Simulation summary

At the ωB97M-V/C-PCM//B3LYP-D4 level, In–As bond cleavage in In(OH)₂(H₂O)-AsH₂ (a cluster model of InAs) by HF in aqueous solution (no further explicit waters, etchant at 1 mol/L, a second alternative to the lowest path found, a path on which the metal first binds the new group) (remark: this method missed its lab check; the metal has fewer neighbors than in many solids, so may react far more easily than its film; the metal may hold too few waters; ωB97M-V's barriers on metals are below measured ones) shows a Gibbs free energy barrier at 25 °C (largest rise from the reactants or any preceding minimum) of 152.8 kJ/mol.
According to ωB97M-V/SMD//B3LYP-D4, the Si–N scission of a water-solvated silicon nitride cluster (Si(OH)₃-NHSiH₃) by H₃PO₄ in combination with the H₃O⁺ cation (microsolvated by 3 additional H2O, c(preassociated etchant) = 1 mol/L, associative path) (remark: this method missed its lab check; ωB97M-V's Si-N barriers are far below those from measured etch rates) has a Gibbs free energy barrier at 25 °C (largest rise from the reactants or any preceding minimum) of 40.2 kJ/mol and a log10 of the Eyring rate constant per bond (s⁻¹) at 25 °C and 1 M preassociated etchant of 5.7.
According to LC-ωPBE-D3(BJ)/SMD//B3LYP-D4, the aqueous cleavage of the Si-N bond of Si(NH2)2(OH)-NHSiH3 (a cluster model of silicon nitride) by F⁻ (4 further explicit waters, etchant at 1 mol/L, an alternative to the lowest path found, associative path) (remark: this method missed its lab check; ωB97M-V's Si-N barriers are far below those from measured etch rates) has a Gibbs free energy barrier at 25 °C (largest rise from the reactants or any preceding minimum) of 83.4 kJ/mol.
According to ωB97M-V/C-PCM//B3LYP-D4, the aqueous-phase oxidation of SiH(SiH₃)F-SiH₃ (a model cluster for silicon) by ClO⁻ at the Si-Si bond (3 extra explicit H2O, [etchant] = 1 M, multistep oxidation pathway) (remark: this method missed its lab check; only the oxidant's O transfer was searched, and its Cl transfer may be much faster) has a Gibbs free energy barrier at 25 °C (largest rise from the reactants or any preceding minimum) of 37.7 kJ/mol and a common logarithm of the transition-state theory (TST) rate per bond per second in 1 molar etchant at 25 °C of 6.2.